## HfSiO4 (space group I41/amd), F on O's site next to a vacancy of O, charge -2, Cs symmetry
RPBE at r2SCAN's lattice results
minimum F-Hf bond distance at the defect site: 2.094 Å